DFT results

We ran DD-PBE0 on HSE06 geometries on the Os_Hf defect in monoclinic hafnia (charge +1, spin 3/2, about C1 symmetry, nucleus: O with 1 Os at 1.89 Å and 2 Hf at 2.11 to 2.20 Å, 1.89 Å from the atom with the most spin) and found that its ¹⁷O isotropic hyperfine coupling constant is -4.96 MHz, its uniaxial hyperfine constant b of the oxygen-17 nucleus (A∥ = a + 2b) is 5.59 MHz, its nuclear quadrupole coupling constant of ¹⁷O is -4.39 MHz and its net unpaired spin inside the atomic Voronoi polyhedron is 0.193 electrons.
When the Ga_Mg-Sc_Mg associate in periclase (magnesium oxide) (charge -1, spin 1/2, about C2v symmetry, nucleus: O with 4 Mg at 1.89 to 2.14 Å and 1 Sc at 2.15 Å, 2.15 Å from the atom with the most spin, mean of 2 alike) is calculated with PBEsol on HSE06 geometries (remark: not a gapped ground state in this method), the ¹⁷O isotropic hyperfine coupling constant is -0.77 MHz, the uniaxial hyperfine constant b of the oxygen-17 nucleus (A∥ = a + 2b) is -2.12 MHz, the nuclear quadrupole coupling constant of ¹⁷O is 1.98 MHz and the net unpaired spin inside the atomic Voronoi polyhedron is 0.026 electrons.
When the W_Hf-Oᵢ associate in HZO (HfZrO₄) (Pc, No. 7) (polar orthorhombic phase, Hf and Zr in alternate (001) planes, charge -2, spin 1, about C1 symmetry, nucleus: O with 1 W at 2.01 Å, 1 Zr at 2.11 Å and 1 Hf at 2.15 Å, 2.01 Å from the atom with the most spin) is calculated with DD-PBE0 on HSE06 geometries, the ¹⁷O isotropic hyperfine coupling constant is 1.91 MHz, the uniaxial hyperfine constant b of the oxygen-17 nucleus (A∥ = a + 2b) is -2.19 MHz, the nuclear quadrupole coupling constant of ¹⁷O is 3.05 MHz and the net unpaired spin inside the atomic Voronoi polyhedron is 0.069 electrons.
We ran DFT-HSE06 on the F_O-F_O associate in θ-aluminum oxide (charge -1, spin 1/2, on the O site with 3 Al at a mean 1.83 Å and the O site with 3 Al at a mean 1.79 Å, about C1 symmetry, nucleus: O with 4 Al at 1.79 to 2.04 Å, 3.08 Å from the atom with the most spin) and found that its ¹⁷O isotropic hyperfine coupling constant is -55.9 MHz, its uniaxial hyperfine constant b of the oxygen-17 nucleus (A∥ = a + 2b) is -5.40 MHz, its nuclear quadrupole coupling constant of ¹⁷O is -1.28 MHz, its asymmetry parameter of the electric-field-gradient (EFG) tensor is 0.45, its net unpaired spin inside the atomic Voronoi polyhedron is 0.048 electrons and its s-orbital spin population in the atom's PAW sphere is 0.006 electrons.
When the Ba_Zr defect in m-zirconium dioxide (charge -1, spin 1/2, about C1 symmetry, nucleus: O with 3 Zr at 2.06 to 2.14 Å, 2.7 Å from the atom with the most spin) is calculated with r2SCAN on HSE06 geometries (remark: this charge is never the stable one; in a test radical the isotropic part was over 25% off the all-electron value), the ¹⁷O isotropic hyperfine coupling constant is -6.48 MHz and the uniaxial hyperfine constant b of the oxygen-17 nucleus (A∥ = a + 2b) is -4.43 MHz.
When the Al_Ga-Li_Ga associate in beta-gallium(III) oxide (charge +1, spin 3/2, on the Ga site with 4 O at a mean 1.84 Å and the Ga site with 6 O at a mean 2.00 Å, about C1 symmetry, nucleus: O with 3 Ga at 1.85 to 2.01 Å, 4.93 Å from the atom with the most spin) is calculated with PBEsol on HSE06 geometries (remark: the ground state is unsure), the ¹⁷O isotropic hyperfine coupling constant is -9.10 MHz, the uniaxial hyperfine constant b of the oxygen-17 nucleus (A∥ = a + 2b) is -10.9 MHz, the nuclear quadrupole coupling constant of ¹⁷O is 2.15 MHz and the net unpaired spin inside the atomic Voronoi polyhedron is 0.202 electrons.
We ran DD-PBE0 on HSE06 geometries on the Y_Ge-Y_Ge associate in quartz-type germania (charge -1, spin 1/2, about C1 symmetry, nucleus: O with 2 Ge at 1.74 to 1.75 Å, 2.65 Å from the atom with the most spin) (remark: this charge is never the stable one) and found that its ¹⁷O isotropic hyperfine coupling constant is -2.49 MHz, its uniaxial hyperfine constant b of the oxygen-17 nucleus (A∥ = a + 2b) is -5.58 MHz, its nuclear quadrupole coupling constant of ¹⁷O is -7.74 MHz and its net unpaired spin inside the atomic Voronoi polyhedron is 0.027 electrons.